| Crystal | Space group | Case | Functional | Remark | Result |
|---|---|---|---|---|---|
| hydrogenated amorphous carbon (a-C:H, 36 at.% H, C96H54 cell) | - | one NH3 molecule, bottleneck site of one cell, centred 1.48 Å from the nearest atom of the original gas-free glass, encircled by 26 C ring atoms, nearest contact nitrogen to hydrogen at 1.78 Å | r²SCAN on r²SCAN+rVV10 geometries | not checked against measurements; the glass is a bond-switching model; for the intact gas, which may also react with the glass | ETS − E_gas for permeation (TS: highest point of the easiest path through the glass, gas: free-gas reference state) 2.63 eV; overall diffusion barrier along the optimal minimum-energy path (MEP) through the glass, referenced to the lowest-energy site 2.85 eV |
| vanadium aluminum germanide V2Al5Ge5 | Cmcm | r2SCAN cell and atomic positions, with b > c > a | HSE06 | - | areal ballistic conductance for transport normal to the (001) plane 0.254 ×10¹⁵ S/m²; areal ballistic conductance for transport normal to the (100) plane 0.171 ×10¹⁵ S/m²; areal ballistic conductance for transport normal to the (010) plane 0.243 ×10¹⁵ S/m²; areal ballistic conductance for transport normal to the (110) plane 0.188 ×10¹⁵ S/m²; areal ballistic conductance for transport normal to the (101) plane 0.193 ×10¹⁵ S/m²; areal ballistic conductance for transport normal to the (011) plane 0.259 ×10¹⁵ S/m² |
| Si2ON2 | Cmc21 | Ta on Si's site, in the growth that favours it most, with chemical potentials relative to the elements of -1.46 eV for Ta and -1.41 eV for Si | r²SCAN with HSE06 band edges | not converged with the cell's size; an unsure finite-size correction; not checked against measurements | ΔEf(q = -4) with the Fermi energy at the VBM 25.99 eV; ΔEf(q = -5) with the Fermi energy at the VBM 33.32 eV |
| aqueous cleavage of the Hf-O bond of Hf(OH)3-OAl(OH)2(H2O) (a cluster model of doped or mixed HfO2) by H3PO4 | - | pathway with the entering group first bound to the metal, at 1 M etchant with 3 more explicit waters | r²SCAN-D4/SMD//B3LYP-D4 | this method missed its lab check; the metal has fewer neighbors than in many solids, so may react far more easily than its film; the metal may hold too few waters; ωB97M-V's barriers on metals are below measured ones; forms with a further bridge, which can be much lower, were left out | activation free energy at 25 °C (largest rise from the reactants or any earlier minimum) 53.3 kJ mol⁻¹; log₁₀(k_TST/s⁻¹) per bond (25 °C, [etchant] = 1 M) 3.5 |
| wurtzite AlN co-doped with Ca (8.33% of cation sites) and Zr (8.33% of cation sites) | - | film orientation (0001), -3% biaxial strain, Al40Ca4Zr4N48 simulation cell, one quasi-random structure | r²SCAN+rVV10 | - | volume per cation site 21.63 Å³; c/a ratio 1.660; ū (cell-averaged internal parameter) 0.3762; (σxx + σyy)/2 with z along the plane normal, tensile positive -12.3 GPa |
| amorphous InGaZnO4 generated with a cooling rate of 3 K/ps | - | In atom (with a share of the trapped electrons; neighbours O at 2.09, 2.11, 2.14 and 2.33 Å; nearest metal Ga at 2.63 Å; 1.98 Å from the defect) at an O vacancy holding one H (charge -1; as H on metal; the missing O was bonded to 2 In, 1 Ga and 1 Zn; nearest metals Zn at 1.7 Å, Ga at 1.7 Å, In at 2.0 Å, In at 2.3 Å and Zn at 3.2 Å) | LAK on r²SCAN geometries | such values missed their lab check, which had only other elements; a learned potential made the glass; it may ionize in a larger cell; metals trap two of the electrons, and in HSE06 such forms are almost never as stable as charge +1 | ¹¹⁵In quadrupole coupling C_Q (eQV_zz/h) 187 MHz; EFG asymmetry parameter η 0.61 |
| cluster of 2 Ru atoms on a MoS2 monolayer | - | most stable three-dimensional or standing geometry | r²SCAN+rVV10 | - | d_min(Ru-Ru) in the cluster 2.29 Å; shortest bond length to surface S 2.26 Å; net atomic charge summed over the cluster, Bader method 0.50 e; net spin magnetization of the cluster by Hirshfeld partitioning 4.9 μB; cluster adhesion energy referenced to the unrelaxed gas-phase cluster in its supported shape (positive means bound) 1.83 eV |
| an O vacancy near the interface of amorphous HfO2 on amorphous Al2O3 | - | 1.9 Å into the amorphous Al2O3 from interface 1, total charge +2, reaction: H in the O vacancy + H on a nearby anion → the vacancy + H2 | r²SCAN + harmonic transition-state theory | one path at one site in one model; only H's modes are counted, with one too many at the saddle; no tunnelling; not checked against measurements | KIE (kH/kD) of the forward reaction at 125 °C 1.8; KIE (kH/kD) of the forward reaction at 400 °C 1.3; reverse H/D kinetic isotope effect at 125 °C 1.2; reverse H/D kinetic isotope effect at 400 °C 1.2 |
| amorphous ternary oxide containing indium and zinc in a mole ratio of 1 to 1 | - | O atom (neighbours Zn at 1.93 Å (which has 4 O), Zn at 1.96 Å (2 O), Zn at 1.97 Å (5 O), In at 2.12 Å (5 O); 3.06 Å from the defect) at an O vacancy (charge 0; the missing O was bonded to 1 In and 3 Zn; nearest metals Zn at 1.4 Å, Zn at 1.8 Å, Zn at 1.9 Å, In at 2.3 Å and Zn at 3.0 Å) | HSE06 on r²SCAN geometries | such values missed their lab check; a learned potential made the glass; the sign means little, as η is near 1 | nuclear quadrupole coupling constant C_Q of ¹⁷O -1.28 MHz; EFG asymmetry parameter η 0.97 |
| intermediate formed when H2 oxidatively adds to RuH2(PF3)3 in the gas phase to afford RuH4(PF3)3 | - | 2S+1 = 1, both reactant-side and product-side bonds present | r²SCAN-D4//ωB97X-D3(BJ) | not checked against measurements | enthalpy relative to the separated reactants at 298 K -90.4 kJ mol⁻¹ |
| SiHCl2(ads) → SiHCl(ads) + Cl(ads) on Si-terminated CoSi2(111) | - | - | rev-vdW-DF2 | this method missed its lab check | forward barrier Ea,fwd, referenced to the adsorbed reactant 0.22 eV |
| Ge in place of one Co atom 0.9 Å below the Co/Si-terminated CoSi(100) surface | - | Ge relaxes off the site | RPBE on rescaled rev-vdW-DF2 geometries | the same calculation in rev-vdW-DF2 missed its lab check on pure metals | ΔE_seg (this site minus the equivalent site at 4.3 Å depth) -2.75 eV |
| Ruddlesden-Popper Sr4Ti3O10 | - | (001) film at +0.5% biaxial strain, space group I4/mmm, the ideal Ruddlesden-Popper cell's axes a ≤ b | r²SCAN+rVV10 | not checked against measurements; functionals disagree on whether it's polar | P_ionic from formal oxidation states 0.0 μC/cm2 |
| the gas-phase dissociative ionization e⁻ + WOF4 → WOF3 + F⁺ + 2 e⁻ | - | - | ωB97M-V//ωB97X-D3(BJ) | not checked against measurements | thermochemical threshold at 0 K 22.90 eV |
| (101) face of alpha-cristobalite SiO2 carrying 4.9 hydroxyls per square nanometre as single silanols | - | O atom (in C4H12NO3Si; bonded to 2 O) of the adsorbed product of the step O-SiMe2(NMe2)* + O3 → O-SiMe(NMe2)(CH2-OOOH)* (earlier: SiMe2(NMe2)2 binds at O-H and loses NMe2 as HNMe2), at a coverage of 0.61/nm² | r²SCAN+rVV10 | the product may have lower forms | shortest O–O bond 1.40 Å; maximum O–O bond length 1.48 Å; height above the topmost non-hydrogen atom of the adsorbate-free surface 1.9 Å |
| reaction Mo(N(CH3)2)* → Mo(CH3NCH2)* + H* on Mo(111) | - | - | harmonic transition-state theory on r²SCAN+rVV10//rev-vdW-DF2 | the same calculation in rev-vdW-DF2 missed its lab check on barriers; the barrier may be too low, as DFT didn't follow the whole path | log10 k_fwd (s⁻¹) at 200 °C 8.2; log10 k_fwd (s⁻¹) at 300 °C 9.0; log10 k_fwd (s⁻¹) at 400 °C 9.6; 300 °C reverse rate constant per site at unit coverages, log10(k/s⁻¹) 6.9 |